r2SCAN0 predicts that Ba24MnSi7O40 [I-4m2] has a V/N of 17 Å3/atom.
HSE06+D3 predicts that kesterite Cu2ZnSiSe4 has a V/N of 21 Å3/atom.
r²SCAN predicts that Fe64RhSi63 [Pm-3m, cubic] has a V/N of 10 Å3/atom.
r²SCAN predicts that Fe6Ga2B [P-62m, hexagonal] has a V/N of 12 Å3/atom.